First-principles data

## ferroelectric LiNbO₃, Pb_Li center
DD-RSH-CAM results
remark: this charge state isn't settled
closest lead–oxygen distance, charge state +3: 2.08 angstrom
displacement of Pb from the lattice site in charge state +3: 0.08 angstrom
closest lead–oxygen distance, charge state +1: 2.32 angstrom
displacement of Pb from the lattice site in charge state +1: 0.41 angstrom